formula & space group & case & theory & remark & energy of formation [eV per atom] & measured \\
\hline
HfTaC₂ (hafnium tantalum carbide) & P4/mmm, No. 123 & - & r²SCAN & - & -0.97 & - \\
Ni₂PAs & Amm2, No. 38 & Amm2 ordering, 39% unlike pairs & PBEsol & - & -0.40 & - \\
Zn₂Ta₂VO₈ (zinc tantalum vanadium oxide) & C2/c, No. 15 & - & PBE+U & - & -2.70 & - \\
ZrTa₂B₃ (zirconium tantalum boride) & P-3m1, No. 164 & - & MACE-MPA-0 (machine-learned potential) & - & -0.58 & - \\
H₂TaNbO₆ & R3, No. 146 & - & LDA & doubtful: it includes the strain energy of another functional's geometry & -2.33 & - \\
Li₃CaMnN₃ (lithium calcium manganese nitride) & R-3, No. 148 & - & r²SCAN & doubtful: it includes the strain energy of another functional's geometry & -0.85 & - \\
In₂GaAlS₆ (indium gallium aluminum sulfide) & R3, No. 146 & R3 ordering, 50% unlike pairs & PW91 & doubtful: it includes the strain energy of another functional's geometry & -0.69 & - \\
Pt-Ir-In compound Pt₂IrIn & P4/mmm, No. 123 & - & PBEsol & - & -0.17 & - \\
CaTi₂SnO₆ (calcium titanium tin oxide) & Fm-3m, No. 225 & - & LDA & doubtful: it includes the strain energy of another functional's geometry & -2.96 & - \\
TaNbSe₅ (tantalum niobium selenide) & I4mm, No. 107 & - & PBE & - & -0.30 & - \\
titanium orthosilicate & F-43m, No. 216 & - & SCAN & doubtful: it includes the strain energy of another functional's geometry & -3.16 & - \\
Ni-Cu-In-Bi compound Ni₃Cu₃InBi & Pm, No. 6 & - & SevenNet-l3i5 (machine-learned potential) & doubtful: it relaxed to a cell whose proportions differ from the given one's by over 8% & 0.05 & - \\
lithium bismuthate & C2/m, No. 12 & - & MACE-MPA-0 (machine-learned potential) & - & -1.33 & - \\
Cu-Al compound Cu₃Al & P-3m1, No. 164 & - & SevenNet-0 (machine-learned potential) & - & -0.06 & Cu3Al (phase not stated): formation enthalpy = -16.8 kcal/mol (298 K) \\
TaNbO₅ (tantalum niobium oxide) & P2₁/m, No. 11 & - & r²SCAN & doubtful: it includes the strain energy of another functional's geometry & -2.98 & - \\
MgPbZn₃S₅ (magnesium lead zinc sulfide) & R3m, No. 160 & - & LDA & - & -0.86 & - \\
BaCu₂PBr & I4mm, No. 107 & - & PET-OMat-S+D3(BJ) (machine-learned potential) & - & -0.77 & - \\
InGaAsSb & P3m1, No. 156 & - & PBE & - & -0.21 & - \\
Ga₄TeSe₃ & P3m1, No. 156 & - & PBE & doubtful: it includes the strain energy of another functional's geometry & -0.50 & - \\
Cd₃HgSeTe₃ & R3m, No. 160 & - & revTPSS & doubtful: it includes the strain energy of another functional's geometry & -0.32 & - \\
InGa₅P₃Sb₃ & Cm, No. 8 & - & rSCAN & doubtful: it includes the strain energy of another functional's geometry & -0.28 & - \\
SrCa₃V₂O₉ (strontium calcium vanadium oxide) & P-3m1, No. 164 & - & PBE+U & - & -2.88 & - \\
PbMgS₂ (lead magnesium sulfide) & R-3m, No. 166 & - & PBEsol & - & -0.96 & - \\
Y4P2O3 & P-6m2 & - & MACE-MPA-0 (machine-learned potential) & - & -2.44 & - \\
Sr₂LaNbO₆ (strontium lanthanum niobium oxide) & I4/m, No. 87 & - & MACE-MPA-0 (machine-learned potential) & - & -3.12 & - \\
Cs₂PbGeCl₆ & Fm-3m, No. 225 & - & PET-OMat-S+D3(BJ) (machine-learned potential) & - & -1.70 & - \\
VZrTi₂N₄ (vanadium zirconium titanium nitride) & C2/m, No. 12 & - & r²SCAN & - & -1.75 & - \\
Co₂GeSi & P4/mmm, No. 123 & - & PBE & - & -0.22 & - \\
SiO2 & Pnma & - & MACE-MPA-0 (machine-learned potential) & - & -2.79 & SiO2 (alpha quartz, P3121): formation enthalpy = -910.94 kJ/mol \\
Ta₂Pt₂SSe₇ & Pm, No. 6 & - & PBE+D3(BJ) & - & -0.54 & - \\
InFeTiO₄ (indium iron titanium oxide) & Imma, No. 74 & - & PBE+U & - & -2.31 & - \\
Na₂Au₄CdS₄ (sodium gold cadmium sulfide) & Ibam, No. 72 & - & PET-MAD-S 1.6 (machine-learned potential) & - & -0.62 & - \\